Computed values

LAK ΔSCF on r²SCAN geometries gives an O atom (neighbours Ga at 1.86 Å (which has 4 O), Ga at 1.90 Å (5 O), In at 2.07 Å (5 O); 3.8 Å from the defect) at an O vacancy (charge 0; the missing O was bonded to 1 In and 2 Ga; nearest metals Ga at 1.7 Å, In at 1.8 Å, Ga at 2.4 Å, Ga at 3.4 Å and Ga at 3.4 Å) in indium gallium oxide (amorphous, 1 In per 2 Ga) (remark: not checked against measurements; a learned potential made the glass; it may ionize in a larger cell) an O 1s core-level shift (CLS) from the mean O binding energy in the pristine film of 0.27 eV. PBEsol ΔSCF on r²SCAN geometries predicts that an O atom (bonded to 1 Si at 1.86 Å and 3 W at 2.09 to 2.31 Å; bonded to the added Si; 1.4 Å outside the electrode's outer plane) at Si on Hf's site (2.8 Å into the monoclinic HfO2(010) from the electrode's outer plane) in a stack of monoclinic HfO2(010) sandwiched between W(110) electrodes (remark: atoms' shifts narrowly missed their lab check; one small model of the interface; includes a wider rearrangement of the stack; atoms move off their sites) has a XPS binding-energy shift of O 1s from the same atom's defect-free value of 0.47 eV, an O 1s core-level shift in the initial-state approximation, with respect to the same atom in the absence of the defect of 0.94 eV and an O 1s ΔBE, final-state part (with defect minus without, same atom) of -0.47 eV. HSE06 ΔSCF predicts that an added O atom (bonded to 1 Zn at 1.96 Å, 1 Hf at 2.08 Å and 1 In at 2.12 Å; 0.7 Å into the amorphous HfO2 from the interface) at interstitial O (charge -2; 0.7 Å into the amorphous HfO2 from the interface) in a stack of a-HfO2-coated a-In3GaZn2O8 (remark: atoms' shifts narrowly missed their lab check; one small model of the interface; includes a wider rearrangement of the stack) has an O 1s core-electron binding energy shift (ΔCEBE), zeroed at the interior average of the amorphous HfO2 film without the defect of -1.48 eV. r²SCAN ΔSCF gives an O atom (bonded to 2 Hf at 2.12 to 2.26 Å and 2 Zr at 2.17 to 2.23 Å; 3.6 Å from the defect's centre; 4.1 Å into the orthorhombic Hf0.5Zr0.5O2 from the electrode's outer plane that the polarization points towards) at interstitial H (1.4 Å outside the electrode's outer plane that the polarization points towards) in a stack of orthorhombic Hf0.5Zr0.5O2 between W(001) electrodes (remark: atoms' shifts narrowly missed their lab check; one small model of the interface) a XPS binding-energy shift of O 1s from the same atom's defect-free value of 0.06 eV. r²SCAN ΔSCF predicts that an O atom (of a hydroxyl; neighbours Ga at 2.02 Å (which has 6 O), Zn at 2.11 Å (3 O), Zn at 2.12 Å (4 O); H at 0.983 Å; 0.98 Å from the defect) at interstitial H (charge -1; as a hydroxyl; nearest metals Zn at 2.2 Å, Zn at 2.3 Å, Ga at 2.4 Å, Ga at 2.5 Å and Zn at 2.6 Å) in gallium zinc oxide (amorphous, 1 Ga per 1 Zn) (remark: a learned potential made the glass; metals trap two of the electrons; includes a lasting rearrangement of the glass; without the cell's charged background, about 0.2 eV higher per unit of positive charge) has an O 1s core-level shift (CLS) from the mean O binding energy in the pristine film of 0.94 eV. PBEsol ΔSCF on HSE06 geometries predicts that an O atom (bonded to 3 Al at 1.75 to 1.82 Å; 3.5 Å from the defect's centre; 3.4 Å into the amorphous Al2O3 from the interface) at an O vacancy with added 2 H (charge +2; 0.4 Å into the amorphous Al2O3 from the interface) in a stack of amorphous Al2O3 on amorphous SiO2 (remark: atoms' shifts narrowly missed their lab check; one small model of the interface; includes a wider rearrangement of the stack) has a XPS binding-energy shift of O 1s from the same atom's defect-free value of 1.85 eV, an O 1s core-level shift in the initial-state approximation, with respect to the same atom in the absence of the defect of 1.75 eV and an O 1s ΔBE, final-state part (with defect minus without, same atom) of 0.10 eV. PBEsol ΔSCF on r²SCAN+rVV10 geometries predicts that an O atom (bonded to N, and to Hf of the surface) of intact adsorbed Co(CO)3(NO) on hydroxylated monoclinic HfO2 (-111) facet with 2.3 terminal OH and 2.3 μ-OH groups per nm² (0.76 nm⁻² coverage) (remark: not checked against measurements; a bond of the surface opens) has an O 1s core-electron binding energy shift (ΔCEBE) relative to O bound to N in an isolated Co(CO)3(NO) molecule of -2.41 eV. PBEsol ΔSCF on r²SCAN+rVV10 geometries gives an O atom (in C5H7O2; bonded to C, and to Al of the surface; one of 2 alike) of the adsorbed product of the step Cu(acac)2 → Cu(acac)* + acac* on uncovered (111) face of aluminum (0.91 nm⁻² coverage) (remark: not checked against measurements; the product may have lower forms) an EB(O 1s) + Φ(adsorbate-free surface) − EB(O 1s of O bonded to 2 H in gas-phase H2O) of -3.97 eV. HSE06 ΔSCF on r²SCAN geometries predicts that W on Hf's site next to Y on Zr's site in HfZrO4 (Pc) (polar orthorhombic phase, Hf and Zr in alternate (001) planes, charge +1, atom: O with 1 W at 1.90 Å, 1 Y at 2.22 Å and 1 Zr at 2.23 Å, 1.9 Å from the defect) (remark: such values missed their lab check) has an O 1s core-level shift relative to the same site in the perfect crystal of 0.67 eV and an O 1s core-level binding energy shift relative to the average over O sites in the perfect crystal of 0.43 eV. r²SCAN ΔSCF on r²SCAN+rVV10 geometries gives a surface O atom (bonded to H and 2 La, and to Hf of the adsorbate; level with the adsorbate-free surface's top heavy atom) beside the adsorbed product of the step O-Hf(NMe2)3* + H2O → O-Hf(NMe2)2(OH)* + HNMe2 (earlier: Hf(NMe2)4 binds at O-H and loses NMe2 as HNMe2) on hydroxyl-terminated hexagonal La2O3(0001) with a surface OH density of 10.0 nm⁻² (0.83 nm⁻² coverage) (remark: its lab check passed, but had no case like this; one of several forms of this termination; the surface is metastable, as it has a lower form; the substrate's O line converged slowly; the product may have lower forms; a little less sure, as it converged slowly) an O 1s binding energy shift relative to the substrate peak of 2.74 eV and a final-state relaxation term in BE(O 1s) − BE(substrate O 1s) of 1.38 eV. PBEsol ΔSCF on HSE06 geometries gives an O atom (bonded to 1 P at 1.63 Å and 1 Si at 1.64 Å with an angle of 135°; bonded to the added P; 5.6 Å into the amorphous SiO2 from the other interface) at a Si dangling bond (backed by three O) with P in place of the Si (charge 0; 5.9 Å into the amorphous SiO2 from the interface) in a stack of nitrided SiO2 on (001) silicon (remark: atoms' shifts narrowly missed their lab check; one small model of the interface) a XPS binding-energy shift of O 1s from the same atom's defect-free value of 0.00 eV, an O 1s core-level shift in the initial-state approximation, with respect to the same atom in the absence of the defect of 0.34 eV and an O 1s ΔBE, final-state part (with defect minus without, same atom) of -0.34 eV. LAK ΔSCF on r²SCAN geometries predicts that an O atom (neighbours Ga at 1.84 Å (which has 4 O), In at 2.14 Å (5 O), In at 2.15 Å (6 O)) in indium gallium oxide (amorphous, 2 In per 1 Ga) (defect-free quenched configuration #6) (remark: not checked against measurements; a learned potential made the glass) has an O 1s core-level shift (CLS) from the mean O binding energy in the pristine film of -0.05 eV. PBEsol ΔSCF on HSE06 geometries predicts that an O atom (bonded to 1 H at 1.00 Å, 2 Zn at 2.04 to 2.05 Å and 1 In at 2.14 Å; bonded to the added H; 2.2 Å into the amorphous InGaZn4O7 from the interface) at an O vacancy with added 2 H (charge +4; 2.0 Å into the amorphous InGaZn4O7 from the interface) in a stack of a-HfO2-coated a-InGaZn4O7 (remark: atoms' shifts narrowly missed their lab check; one small model of the interface; includes a wider rearrangement of the stack; the passivant doesn't stay bonded at the defect) has an O 1s core-electron binding energy shift (ΔCEBE), zeroed at the interior average of the amorphous InGaZn4O7 film without the defect of 1.79 eV, an O 1s initial-state shift with respect to the average binding energy in the interior of the amorphous InGaZn4O7 without the defect of 1.22 eV and a core-hole screening part of the oxygen 1s XPS peak shift from the mean position inside the defect-free amorphous InGaZn4O7 layer of 0.57 eV. PBEsol ΔSCF on HSE06 geometries gives an O atom (bonded to 1 Al at 1.72 Å and 2 Zn at 1.89 to 1.90 Å; bonded to the added Zn; 0.3 Å into the amorphous InGaZn4O7 from the interface) at Zn on Al's site (charge -1; 0.2 Å into the amorphous InGaZn4O7 from the interface) in a stack of amorphous Al2O3 on amorphous InGaZn4O7 (remark: atoms' shifts narrowly missed their lab check; one small model of the interface) a XPS binding-energy shift of O 1s from the same atom's defect-free value of -0.87 eV, an O 1s core-level shift in the initial-state approximation, with respect to the same atom in the absence of the defect of -0.61 eV and an O 1s ΔBE, final-state part (with defect minus without, same atom) of -0.26 eV. PBEsol ΔSCF on HSE06 geometries gives an O atom (bonded to 2 Si at 1.67 Å with an angle of 164°; 2.7 Å from the defect's centre; 2.8 Å into the amorphous SiO2 from the Si/SiO2 interface at the channel's lower face) at interstitial H (charge +1; 2.8 Å into the amorphous SiO2 from the SiO2/Hf0.5Zr0.5O2 interface nearest the channel's lower face) in a stack of Hf0.5Zr0.5O2/SiO2/Si(001) (remark: atoms' shifts narrowly missed their lab check; one small model of the interface) an O 1s binding energy shift with respect to the average peak position within the amorphous SiO2 on top of the channel without the defect of 0.77 eV, an initial-state term of the O 1s binding-energy shift relative to the average line in the amorphous SiO2 on the channel's top face without the defect of 1.08 eV and a screening contribution to the O 1s CLS vs. the mean line in defect-free amorphous SiO2 on the upper face of the channel of -0.31 eV. r²SCAN ΔSCF on HSE06 geometries predicts that an O atom (bonded to 1 H at 0.97 Å, 1 Zn at 2.15 Å and 2 In at 2.30 to 2.40 Å; bonded to the added H; 6.9 Å into the amorphous InGaZnO4 from the other interface) at an O vacancy with added 2 H (charge +2; 6.8 Å into the amorphous InGaZnO4 from the interface) in a stack of amorphous Al2O3 on amorphous InGaZnO4 (remark: atoms' shifts narrowly missed their lab check; one small model of the interface; includes a wider rearrangement of the stack; atoms move off their sites) has a XPS binding-energy shift of O 1s from the same atom's defect-free value of 2.28 eV. PBEsol ΔSCF on r²SCAN geometries gives the P_Si–P_Si pair in hafnium orthosilicate (I4_1/amd) (charge 0, atom: O with 1 P at 1.55 Å and 2 Hf at 2.22 to 2.34 Å, 1.5 Å from the defect) (remark: such values missed their lab check) an O 1s core-level binding energy shift from the defect-free crystal of 1.12 eV. HSE06 ΔSCF on r²SCAN+rVV10 geometries gives an O atom (bonded to Mo, and to Ga of the surface) of intact adsorbed MoO2Cl2 on pristine In0.5Ga0.5As (110) facet (0.69 nm⁻² coverage) (remark: not checked against measurements; the alloy is an ordered stand-in; less sure, as electrons probably drifted into a level that the hole pulls down) an O 1s core-electron binding energy shift (ΔCEBE) relative to O bound to Mo in an isolated MoO2Cl2 molecule of -2.50 eV. HSE06 ΔSCF on r²SCAN geometries predicts that an O atom (of a hydroxyl; neighbours In at 2.15 Å (which has 5 O), In at 2.20 Å (6 O); H at 0.983 Å; 0.98 Å from the defect) at an O vacancy holding two H (charge 0; as one H on metal and a hydroxyl; the missing O was bonded to 3 In; nearest metals In at 2.0 Å, In at 2.2 Å, In at 2.3 Å, Zn at 3.0 Å and In at 3.2 Å) in amorphous InGaZnO4 (remark: a learned potential made the glass; includes a lasting rearrangement of the glass) has an O 1s core-level shift (CLS) from the mean O binding energy in the pristine film of 0.86 eV. HSE06 ΔSCF on r²SCAN geometries predicts that an O atom (of a hydroxyl; neighbours In at 2.09 Å (which has 5 O), In at 2.16 Å (6 O); H at 0.986 Å; 0.99 Å from the defect) at interstitial H (charge +1; as a hydroxyl; nearest metals Ga at 2.4 Å, In at 2.5 Å, In at 2.5 Å, Zn at 2.7 Å and Ga at 2.9 Å) in amorphous In-Ga-Zn oxide (In:Ga:Zn = 1:3:2) (remark: a learned potential made the glass; without the cell's charged background, about 0.2 eV higher per unit of positive charge) has an O 1s core-level shift (CLS) from the mean O binding energy in the pristine film of 1.18 eV. HSE06 ΔSCF gives an O atom (bonded to 1 Si at 1.61 Å and 1 Zr at 2.04 Å with an angle of 104°; 4.4 Å from the defect's centre; 0.3 Å into the amorphous SiO2 from the interface) at an O vacancy with 2 Al in place of Zr and Hf beside it (charge -2; 0.8 Å into the orthorhombic Hf0.5Zr0.5O2 from the interface) in a stack of amorphous SiO2 with an orthorhombic Hf0.5Zr0.5O2(100) overlayer (remark: atoms' shifts narrowly missed their lab check; one small model of the interface; the alloy is an ordered stand-in; includes a wider rearrangement of the stack; atoms move off their sites; includes this model's interface dipole) an O 1s BE shift with respect to the mean line of pristine o-Hf0.5Zr0.5O2 of -0.65 eV. HSE06 ΔSCF predicts that an O atom (bonded to 1 Si at 1.61 Å, 1 Zn at 1.97 Å and 1 In at 2.37 Å; 5.7 Å from the defect's centre; 0.1 Å into the amorphous SiO2 from the interface) at an O vacancy with added H (charge +1; 1.0 Å into the amorphous InGaZnO4 from the interface) in a stack of atomistic model 2 of the all-amorphous SiO2-on-InGaZnO4 stack (remark: atoms' shifts narrowly missed their lab check; one small model of the interface; includes a wider rearrangement of the stack; includes this model's interface dipole) has an O 1s core-electron binding energy shift (ΔCEBE), zeroed at the interior average of the amorphous InGaZnO4 film without the defect of 0.51 eV. HSE06 ΔSCF on r²SCAN geometries predicts that N on O's site next to Ti on Zr's site in monoclinic ZrO2 (P21/c) (charge +3, on the O site with 3 Zr at 2.05 to 2.16 Å, atom: O with 1 N at 1.46 Å, 1 Ti at 1.98 Å and 2 Zr at 2.43 to 2.75 Å, 1.5 Å from the defect) (remark: such values missed their lab check) has an O 1s core-level shift relative to the same site in the perfect crystal of 3.00 eV and an O 1s core-level binding energy shift relative to the average over O sites in the perfect crystal of 2.75 eV. HSE06 ΔSCF gives an O atom (bonded to 3 Hf at 2.06 to 2.40 Å; 1.9 Å from the defect's centre; 1.6 Å into the amorphous HfO2 from the interface) at an O vacancy (charge +2; at the interface) in a stack of amorphous HfO2 on amorphous In2O3 (remark: atoms' shifts narrowly missed their lab check; one small model of the interface; includes a wider rearrangement of the stack; includes this model's interface dipole) an O 1s core-electron binding energy shift (ΔCEBE), zeroed at the interior average of the amorphous In2O3 film without the defect of 0.66 eV. HSE06 ΔSCF on r²SCAN geometries predicts that an O atom (of a hydroxyl; neighbours Zn at 2.05 Å (which has 4 O), Zn at 2.13 Å (4 O), Zn at 2.47 Å (5 O); H at 0.965 Å; 0.97 Å from the defect) at interstitial H (charge -1; as a hydroxyl; nearest metals Zn at 2.4 Å, Zn at 2.6 Å, Zn at 2.7 Å, Zn at 2.7 Å and Zn at 2.7 Å) in gallium zinc oxide (amorphous, 1 Ga per 5 Zn) (remark: a learned potential made the glass; metals trap two of the electrons, and in HSE06 such forms are almost never as stable as charge +1; includes a lasting rearrangement of the glass; without the cell's charged background, about 0.2 eV higher per unit of positive charge) has an O 1s core-level shift (CLS) from the mean O binding energy in the pristine film of 0.76 eV. HSE06 ΔSCF on r²SCAN geometries gives an O atom (neighbours Zn at 1.93 Å (which has 4 O), In at 2.07 Å (6 O), In at 2.10 Å (5 O)) in amorphous In-Zn oxide (In:Zn = 5:1) (defect-free, quenched sample 6) (remark: not checked against measurements; a learned potential made the glass) an O 1s core-level shift (CLS) from the mean O binding energy in the pristine film of -0.24 eV. r²SCAN ΔSCF on r²SCAN+rVV10 geometries gives an O atom (bonded to C and Hf; accepting an H bond from N; one of 4 alike) of intact adsorbed Hf(OMe)4 on β-Si3N4(0001):F,NH (6.0 and 6.0 nm⁻²) (0.67 nm⁻² coverage) (remark: not checked against measurements; at best metastable, as a reacted form is lower) a ΔBE(O 1s) vs. O bonded to C and Hf in Hf(OMe)4(g) of -0.57 eV, an initial-state part of the O 1s shift (relative to O bonded to C and Hf in gaseous Hf(OMe)4) of 0.35 eV and a final-state (screening) part of the O 1s shift (relative to O bonded to C and Hf in gaseous Hf(OMe)4) of -0.92 eV. r²SCAN ΔSCF gives a Ni_Mg center in magnesia (charge +2, atom: O with 1 Ni at 1.93 Å and 5 Mg at 2.12 to 2.35 Å, 1.9 Å from the defect) (remark: such values missed their lab check; less sure, as charge may have moved towards the hole) an O 1s core-level binding energy shift from the defect-free crystal of 1.13 eV and a screening contribution to the O 1s binding-energy shift with respect to the pristine crystal of -0.91 eV. PBEsol ΔSCF on HSE06 geometries gives an O atom (bonded to 3 Al at 1.79 to 1.86 Å; 2.5 Å from the defect's centre; 4.6 Å into the amorphous Al2O3 from the interface) at an O vacancy (charge 0; 3.3 Å into the amorphous Al2O3 from the interface) in a stack of a-Al2O3-coated a-In3GaZn2O8 (remark: atoms' shifts narrowly missed their lab check; one small model of the interface) an O 1s core-electron binding energy shift (ΔCEBE), zeroed at the interior average of the amorphous Al2O3 film without the defect of -0.42 eV, an O 1s initial-state shift with respect to the average binding energy in the interior of the amorphous Al2O3 without the defect of 0.10 eV and a core-hole screening part of the oxygen 1s XPS peak shift from the mean position inside the defect-free amorphous Al2O3 layer of -0.52 eV. PBEsol ΔSCF on HSE06 geometries predicts that an O atom (bonded to 2 Si at 1.58 to 1.69 Å with an angle of 145°; 2.2 Å from the defect's centre; 0.9 Å into the amorphous SiO2 from the interface at the C face (000-1) of 4H-SiC) at interstitial H (charge -1; 0.2 Å into the amorphous SiO2 from the interface at the C face (000-1) of 4H-SiC) in a stack of nitrided 4H-SiC/SiO2 stack with (0001) and (000-1) interfaces (remark: atoms' shifts narrowly missed their lab check; one small model of the interface; atoms move off their sites) has a XPS binding-energy shift of O 1s from the same atom's defect-free value of -1.48 eV, an O 1s core-level shift in the initial-state approximation, with respect to the same atom in the absence of the defect of -1.68 eV and an O 1s ΔBE, final-state part (with defect minus without, same atom) of 0.20 eV. r²SCAN ΔSCF on HSE06 geometries gives an O atom (bonded to 2 Si at 1.63 to 1.65 Å with an angle of 168°; 5.4 Å from the defect's centre; 0.5 Å into the amorphous Si4O5N2 from the interface) at an N vacancy (charge -1; 1.6 Å into the amorphous Si4O5N2 from the interface) in a stack of Si4O5N2 on (001)-oriented Si (remark: atoms' shifts narrowly missed their lab check; one small model of the interface) a XPS binding-energy shift of O 1s from the same atom's defect-free value of -0.26 eV. PBEsol ΔSCF on r²SCAN+rVV10 geometries predicts that an O atom (bonded to O, and to N of the surface) of intact adsorbed O3 on pristine GaN (10-10) facet (1.01 nm⁻² coverage) (remark: not checked against measurements; at best metastable, as a reacted form is lower; less sure, as electrons probably drifted into a level that the hole pulls down) has an O 1s binding energy minus that of O bonded to O in gaseous O3 of -3.75 eV.